## hydroxylated anatase TiO2(001), with 4.7 terminal OH per nm², surface O atom (bonded to Ti, and to Ta of the adsorbate; accepting an H bond from O; 0.1 Å above the adsorbate-free surface's top heavy atom) beside the adsorbed product of the step O-H* + Ta(NMe2)5 → O-Ta(NMe2)4* + HNMe2, coverage 0.78 per nm²
PBEsol ΔSCF on r2SCAN+rVV10 geometries results
remark: its lab check passed, but had no case like this; the real surface's full reconstruction is left out; the product may have lower forms
O 1s BE (vs. E$_{vac}$ of the adsorbate-free surface, one-point calibration to experiment): 535.58 eV
E$_{B}$(O 1s) − E$_{B}$(substrate O 1s): -0.11 eV

## clean (010) surface of β-Ga$_{2}$O$_{3}$, O atom (bonded to C, and to 2 Ga of the surface) of intact adsorbed HCOOH, coverage 0.73 per nm²
PBEsol ΔSCF on r2SCAN+rVV10 geometries results
remark: its lab check passed, but had no case like this; the surface is metastable, as it has a lower form; at best metastable, as a reacted form is lower; a bond of the surface opens
O 1s BE (vs. E$_{vac}$ of the adsorbate-free surface, one-point calibration to experiment): 537.52 eV
E$_{B}$(O 1s) − E$_{B}$(substrate O 1s): 1.10 eV

## bare hexagonal La$_{2}$O$_{3}$(0001) surface, O atom (in OH; bonded to H, and to 3 La of the surface; donating an H bond to O) of reacted H2O2 (split into 2 × OH (on La)), coverage 0.83 per nm²
PBEsol ΔSCF on r2SCAN+rVV10 geometries results
remark: its lab check passed, but had no case like this; other products may be lower; a little less sure, as it converged slowly
O 1s BE (vs. E$_{vac}$ of the adsorbate-free surface, one-point calibration to experiment): 535.22 eV

## hydroxylated wurtzite ZnO(0001) (5.6 bridging OH/nm²), O atom (in CHO; bonded to C, and to Zn of the surface) of reacted HCOOH (split into OH (on Zn) and CHO (on O and Zn)), coverage 0.92 per nm²
HSE06 ΔSCF on r2SCAN+rVV10 geometries results
remark: the slab has an unscreened polarization field; the slab's own field lowers the top's lines by roughly 0.2 eV against the substrate's; other products may be lower
O 1s BE (vs. E$_{vac}$ of the adsorbate-free surface, one-point calibration to experiment): 535.48 eV
E$_{B}$(O 1s) − E$_{B}$(substrate O 1s): 2.37 eV